First-principles data

Calculations on the reaction C6H6N* + H* → aniline at a full inhibitor layer of aniline (bound by aniline + OH* → C6H6N* + H2O; 2.3 per nm²) on hydroxylated monoclinic ZrO₂ (1̄11) surface with a bridging OH density of 4.5 nm⁻² (1.33 nm² cell) with transition-state theory on rev-vdW-DF2//r2SCAN+rVV10 (remark: r2SCAN+rVV10 missed its lab check on layers' densities and losses) yield a log10 of the net rate per site in s⁻¹ at 150 °C, ignoring competing reactions of 1.2, a log10 of the net rate per site in s⁻¹ at 250 °C, ignoring competing reactions of 4.4, a log10 of the net rate per site in s⁻¹ at 350 °C, ignoring competing reactions of 6.6 and a log10 of the net rate per site in s⁻¹ at 450 °C, ignoring competing reactions of 8.1.

Calculations on the reaction O-H* + Hf(OtBu)4 → O-Hf(OtBu)3* + tBuOH (Hf(OtBu)4 = tetrakis(tert-butoxo)hafnium) at a full inhibitor layer of aniline (bound by aniline + OH* → C6H6N* + H2O; 4.2 per nm²) on amorphous HfO₂ with 6.7 OH per 100 Å² of surface (1.19 nm² cell) with rev-vdW-DF2//r2SCAN+rVV10 (remark: not checked against measurements; a surface atom is drawn up, over an unknown barrier; one patch of a glass that a learned potential made; the separated products may be too high) yield a ΔE_r for non-interacting reactants going to non-interacting products of 0.99 eV.

Calculations on gaseous WCl5(NMe3) with PBE0-D3(BJ) yield an electric dipole moment of 5.76 D, a HOMO eigenvalue of -6.51 eV, a computed HOMO-LUMO energy gap of 2.36 eV, a ZPE of 345.1 kJ/mol, an absolute entropy at 298 K (standard state) of 523 J/(mol K) and a harmonic frequency of the strongest IR band of 370 cm^-1.

Calculations on gaseous c-C5HF7⁻ (doublet, anion of: 1,3,3,4,4,5,5-heptafluorocyclopentene) with ωB97X-D3(BJ) yield a shortest distance between two bonded carbon atoms of 1.427 Å, a greatest internuclear distance between two C atoms bonded to each other of 1.556 Å, a d(C-H) of 1.091 Å, a shortest C–F bond length of 1.362 Å and a longest bonded C–F distance of 1.417 Å.

Calculations on the 60 Zn atoms in amorphous In-Zn oxide (In:Zn = 1:5) (defect-free, quenched sample 1) with r²SCAN (remark: not checked against measurements; a learned potential made the glass) yield a std dev of initial-state ΔBE(Zn 1s) over atomic sites of 0.29 eV, a lowest initial-state Zn 1s BE shift relative to the site average of -0.59 eV and a max. initial-state Zn 1s BE shift (vs. the mean of these Zn atoms) of 0.95 eV.

With r²SCAN, we obtain for an O atom (bonded to 3 In and 1 Zn; 3.00 Å from the defect) at an O vacancy (charge +2; the missing O was bonded to 2 In, 1 Ga and 1 Zn; nearest metals Zn at 2.0 Å, Ga at 2.4 Å, In at 2.4 Å, In at 2.4 Å and Zn at 3.2 Å) in amorphous indium gallium zinc oxide with an atomic ratio of In:Ga:Zn = 2:1:2 (remark: not checked against measurements; a learned potential made the glass; includes a lasting rearrangement of the glass; without the cell's charged background, about 0.2 eV higher per unit of positive charge; with the core hole its sign may differ) an initial-state O 1s core-level shift (CLS) from the mean O binding energy in the defect-free film of 0.34 eV and an initial-state contribution to the O 1s binding energy shift, referenced to the same atom with no defect present of 0.19 eV.

With r²SCAN, we obtain for Al₀.₇₅Sc₀.₂₅N:Si with compensating cation vacancies, layered hexagonal with the layers fixed flat, cation-site fractions 6.25% Si and 2.08% vacant (stress-free, one quasi-random Al32Sc12Si3N48 cell) (remark: not checked against measurements) a lattice parameter a of 3.384 Å and a unit-cell parameter c of 4.263 Å.

With HSE06 on r2SCAN geometries, we obtain for an added Mo atom in a-GeO₂ (charge 0, mean over cells) (remark: not checked against measurements; a learned potential made the glass; an electronic state is unsure; a saddle is unconfirmed; a lower path may be missing; charge or spin leaves the guest in some cells) a migration barrier over 10 Å from the lowest-energy site of 7.48 eV.

Calculations on gas-phase negative ion formation via e⁻ + CHClI₂ → CHI₂ + Cl⁻ with r2SCAN-D4//ωB97X-D3(BJ) (remark: not checked against measurements) yield a thermochemical threshold E_th(0 K) of -0.63 eV.

Calculations on GeF₄ adsorbed on the hydroxylated α-Al₂O₃ (0001) surface (15.3 bridging OH nm⁻²) (coverage 0.73 per nm², intact) with r2SCAN+rVV10 yield a minimum Ge-O distance between adsorbate Ge and surface O of 1.83 Å, a min. d(H···F), H-bond with surface O-H as the donor of 1.79 Å and a largest Ge-F bond length change, adsorbed minus free molecule of 0.102 Å.

With r2SCAN+rVV10, we obtain for tetragonal (P42/nmc) Hf0.5Zr0.5O2 with Ce on 6.25% of the cation sites (clamped to the polar phase's (111) plane at -2% biaxial strain, in its own lowest orientation, one quasi-random Hf15Zr15Ce2O64 cell) (remark: the tetragonal cell is distorted, and is tetragonal only on average) a V per cation of 34.67 Å3 and a mean in-plane stress (tensile positive) of 1.9 GPa.

With PBEsol ΔSCF on r2SCAN+rVV10 geometries, we obtain for a Cl atom (in Cl5Si2; bonded to Si; one of 5 alike) of the adsorbed product of the step O-H* + Si2Cl6 → O-Si(SiCl3)Cl2* + HCl (SiCl3 = trichlorosilyl) on amorphous SiO2 with 4.1 OH per nm² (coverage 0.69 per nm²) (remark: not checked against measurements; one small patch, and a learned potential made the glass; the surface is metastable, as it has a lower form; the product may have lower forms) a Cl 2p3/2 core-electron binding energy shift (ΔCEBE) relative to Cl bound to Si in an isolated Si₂Cl₆ molecule of -0.65 eV.

Calculations on Be substituting for In (Be_In) in indium gallium zinc oxide in R3m, no. 160 (ordered model, charge -1, Be relaxed off the site, no free-carrier scattering, averaged over directions) with r2SCAN + T-matrix and Boltzmann transport (remark: this method missed its lab check on dopants that give free carriers; the defect's scattering is probably a little low; the real, disordered material conducts heat much less well) yield a lattice heat conductivity for 1 × 10¹⁷ defects per cubic centimetre at 300 K of 24.8 W/(m·K), a phonon heat conductivity for 1 × 10¹⁸ defects per cubic centimetre at 300 K of 24.7 W/(m·K), a lattice heat conductivity for 1 × 10¹⁹ defects per cubic centimeter at 300 K of 24.1 W/(m·K), a lattice thermal conductivity κ_L (300 K, 1e20 defects/cm³) of 20.5 W/(m·K) and a phononic thermal conductivity at 300 K with 1 × 10²¹ defects per cubic centimetre of 11.9 W/(m·K).

Calculations on the aqueous cleavage of the Si-Ge bond of Si(GeH3)(OH)2-GeH3 (a cluster model of SiGe) by OH⁻ with N(CH3)4⁺ (3 further explicit waters, etchant at 1 mol/L, its parts already together, associative path) with ωB97M-V/SMD//B3LYP-D4 (remark: this method missed its lab check) yield a ΔG_RC relative to isolated reactants (T = 25 °C) of -21.2 kJ/mol, a G(TS1) − G(separated reactants) for Si–O formation at 25 °C of 29.2 kJ/mol, a ΔG of the first intermediate (adduct) vs. separated reactants at 25 °C of -13.4 kJ/mol, a ΔG_TS2 relative to the free reactants (Si-Ge breaking, T = 25 °C) of -10.5 kJ/mol, a Gibbs energy of the 2nd intermediate with respect to the infinitely separated reactants at 25 °C (bond ruptured, new group attached to the centre) of -53.8 kJ/mol and a Gibbs energy ΔG of transition state 3 (hydrogen transfer step) with respect to infinitely separated reactants at 25 °C of -37.4 kJ/mol.

Calculations on *WHO₂Cl + *H → *WO₂Cl + *H₂ on W(110) with r2SCAN+rVV10//rev-vdW-DF2 (remark: the same calculation in rev-vdW-DF2 missed its lab check; probably too high; only an estimate, as no saddle converged) yield an activation barrier from reactants adsorbed at infinite separation of 1.75 eV.

Calculations on a cubic AlN (110) slab model (rock salt, Fm-3m, 10 cation layers, no substrate) (bare) with LDA on r2SCAN+rVV10 geometries (remark: not checked against measurements) yield a surface formation energy (mean of both faces) of 3.59 J/m^2, a formation energy E_f with respect to bulk wurtzite (P63mc) of 702.9 meV per cation, an energy of the crystal that it was cut from relative to the bulk wurtzite (P63mc) phase of 188.1 meV per cation and a magnitude of the vacuum potential step across the slab of 0.01 eV.

Calculations on a freestanding 0.67 nm (110) film of rhodium in Fm3̄m, no. 225 (5 atomic layers, with 9.8 O atoms/nm² adsorbed in an ordered layer on the top face) with r²SCAN (remark: magnetic here, unlike the bulk, perhaps spuriously; functionals differ widely on its moments) yield a largest local magnetic moment on any atom of 0.28 μB, a minimum atomic magnetic moment m_min (negative when opposite to the largest moment) of 0.02 μB and a net magnetic moment per 6-atom cell (sum of atomic moments) of 1.00 μB.

With ωB97M-V//ωB97X-D3(BJ), we obtain for an intermediate of the gas-phase ligand exchange RuCp2 + Al(CH3)3 → Ru(CH3)Cp + Al(CH3)2Cp (singlet, with both the old and the new bonds) (remark: not checked against measurements) an enthalpy change from the free reactants at 298 K of 130.8 kJ/mol.

With optB88-vdW//rev-vdW-DF2, we obtain for the reaction 3/2 RuSi(s) + Ru(dmbd)(CO)3(g) → 3/2 SiO2(s) + 5/2 Ru(s) + 13/2 C(s) + 5/2 CH4(g) (dmbd: 2,3-dimethylbutadiene) (remark: this method missed its lab check, putting depositions too far uphill) an E_elec(products) − E_elec(reactants) of -9.35 eV, a reaction free energy ΔG(T = 200 °C, p_i = 1 bar for each gas) of -9.54 eV, a reaction free energy ΔG(T = 300 °C, p_i = 1 bar for each gas) of -9.56 eV and a reaction free energy ΔG(T = 400 °C, p_i = 1 bar for each gas) of -9.57 eV.

With r2SCAN+rVV10, we obtain for monoclinic (P21/c) ZrO2 with La on 6.25% of the cation sites and Mo on 3.12% of the cation sites (stress-free, one quasi-random Zr29La2MoO64 cell) a unit-cell angle β of 98.7 degrees and a V per cation of 35.63 Å3.

With r2SCAN+rVV10, we obtain for interstitial Ta in 2H-WS2 in P63/mmc a nearest-neighbor Ta-S distance (charge state +2) of 2.48 Å and a nearest-neighbor Ta-S distance (charge state -1) of 2.28 Å.

With LAK on r2SCAN geometries, we obtain for 3C-SiC (F-43m) with N on 0.926% of the Si sites (4.5×10²⁰ cm⁻³) (periodic array of neutral dopants, at the undoped r2SCAN lattice, site symmetry 3m, no spin-orbit coupling) (remark: not checked against measurements) a N contribution to the conduction band minimum of 1.1 % and a CBM spin splitting (minority − majority) of -0.024 eV.

With rev-vdW-DF2, we obtain for Ni-for-Pd substitution in suspended single-layer penta-PdSe₂ (remark: not checked against measurements) a formation energy when neutral (from fcc Ni and fcc Pd) of 0.24 eV.

Calculations on (Ga, Nb)-codoped t-HfO₂ (P42/nmc) with dopants on 12.5% and 12.5% of cation sites, respectively (stress-free, one quasi-random Hf24Ga4Nb4O64 cell) with PBEsol (remark: the same calculation in r2SCAN+rVV10 missed its lab check; the tetragonal cell is distorted, and is tetragonal only on average) yield a relative energy (polar Pca2_1 phase = 0) of 1.0 meV per formula unit.

With PBEsol, we obtain for interstitial Ca (Caᵢ) in calcium disilicide in R3̄m, no. 166 (remark: the same calculation in r2SCAN missed its lab check on diffusion in compounds; a lower path may exist) an activation energy for migration along [001] of 2.85 eV and an E_a of diffusion along [001], formation energy included, stoichiometric material at 300 °C of 6.46 eV.

Calculations on the ionizing electron–FeI₂(CO)₄ collision producing FeI₂(CO)₃ + CO⁺ + 2e in the gas phase with ωB97M-V//ωB97X-D3(BJ) (remark: not checked against measurements; a ground state's spin is unsure) yield a thermochemical threshold E_th(0 K) of 15.26 eV.

With ωB97M-V//ωB97X-D3(BJ), we obtain for gaseous V(NEtMe)3 (name: tris(ethylmethylamido)vanadium) (remark: not checked against measurements) an adiabatic IP (cation undergoes rearrangement) of 5.83 eV, an adiabatic electron affinity (EA_a) of 0.72 eV and a vertical detachment energy of the anion of 1.17 eV.

With r2SCAN on r2SCAN+rVV10 geometries, we obtain for a surface Si atom (bonded to H and 2 Si, and to O of the adsorbate; 0.1 Å above the adsorbate-free surface's top heavy atom) beside reacted acetic acid (inserted into a surface Si-Si bond) on H/Si(100)-(2×1) (1 ML, one H per dimer atom) (coverage 0.85 per nm²) (remark: other products may be lower) a Si Bader charge (ground state) of 1.52 e and a Bader charge on Si in the core-hole state, including the charge of the hole of 0.47 e.

Calculations on the gas-phase dissociative ionization e⁻ + AsH2(CF3) → AsH2 + CF3⁺ + 2 e⁻ with PBE0-D3(BJ)//ωB97X-D3(BJ) (remark: not checked against measurements) yield a thermochemical threshold E_th(0 K) of 11.68 eV.

Calculations on gaseous WCl4(NEtMe) (name: tetrachloro(ethylmethylamido)tungsten) with ωB97M-V//ωB97X-D3(BJ) (remark: not checked against measurements) yield an IE_ad of 7.91 eV.

Calculations on the reaction MoO2Cl2 → MoO2Cl* + Cl* at a full inhibitor layer of trimethoxy(phenyl)silane (bound by SiPh(OMe)3 → SiC9H13O3* + ½ H2; 1.3 per nm²), less one molecule per cell, on bare Mo(110) (1.54 nm² cell, gas at 10 Pa) with transition-state theory on r2SCAN+rVV10 (remark: not checked against measurements; an upper limit; with estimated vibrations) yield a log10 of the reactive sticking probability at 400 °C of 0.0.

Calculations on a substitutional Pd atom (Pd_Ge) in germanium-I (neutral) with r2SCAN + T-matrix and Boltzmann transport (remark: this method missed its lab check; the change in the bonds probably reaches beyond the atoms calculated; rough, as its electronic state depends on the k-points; rough, as an atom is too loosely held to be harmonic; rough, as its distortion may be an artifact of one k-point) yield a defect concentration for a 10% reduction in lattice thermal conductivity at 300 K of 5.3e+17 per cm³ and a defect concentration for a 50% reduction in lattice thermal conductivity at 300 K of 2.6e+19 per cm³.